First-principles data

Formula	Symmetry	Case	observed	Method	Remark	Result
Ag2BaGeSSe3	P1, no. 1	uniaxially strained by +1% along [100]	-	r2SCAN	-	lowest optical phonon at the zone centre (negative if imaginary) 35.63 cm⁻¹
Ba2MgO3	Immm, no. 71	-	-	MACE-MPA-0+D3(BJ) (machine-learned potential)	-	lowest optical phonon at the zone centre (negative if imaginary) -219.9 cm⁻¹
B2MoTa	C2, no. 5	-	-	LDA	-	volume 10.4 Å³ per atom
MgCd3S3Se	P3m1	at 1 GPa	-	PBEsol	doubtful	mean electronic relative permittivity 5.903; long-wavelength refractive index (mean over directions) 2.430
AuCuRuV	Pmmm, no. 47	-	-	r2SCAN	doubtful	density 12.27 g/cm³; mean distance to the nearest neighbour 2.574 Å; lattice constant a 3.543 Å; lattice constant b 3.734 Å; lattice constant c 4.221 Å; mean distance from the Cu site to its 12 nearest neighbours 2.716 Å
O6Sc3Y	R-3, no. 148	-	-	r2SCAN	-	lowest optical phonon at the zone centre (negative if imaginary) 96.98 cm⁻¹; mean electronic relative permittivity 4.177; long-wavelength refractive index (mean over directions) 2.044; birefringence (extraordinary less ordinary index) 0.017
Ru	-	-	band gap = 0 eV (hexagonal, a metal, no gap)	r2SCAN	-	calculated band gap 0.00 eV
Al2AsInP2	I-4m2, no. 119	ε = -3.6% along [110], all other strain components zero	-	PET-OMAD-S (machine-learned potential)	-	energy relative to the unstrained cell 9.592 meV/atom; uniaxial stress, positive in tension -3.787 GPa
ordered Mg0.4Cd0.2Zn0.4O	R3m, no. 160	-	-	BEEF-vdW	-	volume 13.3 Å³ per atom
Fe2Pd4CuPt	Cmmm	-	-	EAM (force field)	-	volume 13.6 Å³ per atom
SSc2Se2	Immm, no. 71	3 GPa	-	r2SCAN	-	lattice constant a 3.690 Å; lattice constant b 5.344 Å; lattice constant c 11.22 Å; density 4.201 g/cm³; mean distance to the nearest neighbour 2.605 Å; shortest distance from Sc to its first shell of neighbours 2.568 Å
CrGa2S4	P-3m1, no. 164	biaxial ε_∥ = +0.75%, (0001) plane	-	PBEsol+DMFT	-	largest lasting moment of a d shell in the paramagnet 3.884 μB; largest instantaneous moment of a d shell 4.008 μB
Ba2S4Si	Ama2, no. 40	keeping the Sr2SiS4 lattice	-	DD-RSH-CAM	-	calculated smallest direct gap 4.795 eV
NbPt	P4/mmm	-	-	PBEsol	-	resistivity times mean free path, ρλ (mean over directions) 8.155 10⁻¹⁶ Ω m²; resistivity times mean free path, ρλ (in the basal plane) 7.864 10⁻¹⁶ Ω m²; resistivity times mean free path, ρλ (along c) 8.806 10⁻¹⁶ Ω m²; Poisson's ratio (Hill average) 0.286; longitudinal speed of sound in a polycrystal 5.326 km/s; transverse speed of sound in a polycrystal 2.915 km/s
AgGaHg2S2Se2	Cm, no. 8	keeping the AgHg2InSe2S2 lattice	-	PET-MAD-S 1.6 (machine-learned potential)	without LO-TO splitting	highest zone-center phonon 312 cm⁻¹
InLuN2	I4_1/amd, no. 141	-	-	r2SCAN	without LO-TO splitting	highest zone-center phonon 512 cm⁻¹
S3Se3VZr2	P3m1, no. 156	-	-	PBEsol+DMFT	-	largest lasting moment of a d shell in the paramagnet 1.150 μB; largest instantaneous moment of a d shell 2.011 μB; mass enhancement of the quasiparticles 2.100
Cd2MnS3	P6_3mc, no. 186	keeping the Cd2ZnS3 lattice	-	HSE06	without LO-TO splitting	highest zone-center phonon 341 cm⁻¹
Nb5Zr	Cmmm, no. 65	-	-	PBEsol	-	volume 18.1 Å³ per atom
Ga3Al2AsP4	Imm2	-	-	PET-OMat-S (machine-learned potential)	without LO-TO splitting	highest zone-center phonon 447 cm⁻¹
Al2GeN4Zn	I-42m, no. 121	-	-	PBEsol	-	static dielectric constant 9.4
HgPbTe2	P-4m2, no. 115	-	-	LDA	-	calculated band gap 0.00 eV
ordered K0.5Na0.5PbBr3	R3, no. 146	-	-	PET-OMat-S+D3(BJ) (machine-learned potential)	-	elastic constant C44 6.46 GPa; Poisson's ratio (Hill average) 0.388; longitudinal speed of sound in a polycrystal 2.446 km/s; transverse speed of sound in a polycrystal 1.048 km/s; elastic Debye temperature 107.4 K
HTeY	P-6m2, no. 187	uniaxially strained by -3.6% along [0001]	-	MS-PBEl	-	energy relative to the unstrained cell 10.78 meV/atom; uniaxial stress, positive in tension -4.799 GPa
Ga2SSeTe	Cc, no. 9	-	-	HSE06	-	lowest optical phonon at the zone centre (negative if imaginary) 46.67 cm⁻¹
Ca2MgNi2	Immm, no. 71	-	-	BEEF-vdW	-	volume 21.7 Å³ per atom
CNTaW	Pmn2_1, no. 31	-	-	MACE-MPA-0 (machine-learned potential)	doubtful: it relaxed to a cell whose proportions differ from the given one's by over 8%	lowest optical phonon at the zone centre (negative if imaginary) 55.48 cm⁻¹
AgCsF4Rb2	Imm2, no. 44	-	-	r2SCAN	-	mean distance from Rb to its 6 nearest neighbours 2.904 Å
BBrMg2N2	C2/c, no. 15	8 GPa	-	PBEsol	-	volume 13.5 Å³ per atom
AuInPt2	P4/mmm, no. 123	-	-	HSE06	without LO-TO splitting	highest zone-center phonon 169 cm⁻¹
InN4Sc2Y	P4/mmm, no. 123	biaxial ε_∥ = +2%, (001) plane	-	r2SCAN	-	energy relative to the unstrained cell 10.86 meV/atom; mean in-plane stress, positive in tension 6.793 GPa
CoMo	Pmma, no. 51	-	-	HSEsol	-	lowest optical phonon at the zone centre (negative if imaginary) 74.43 cm⁻¹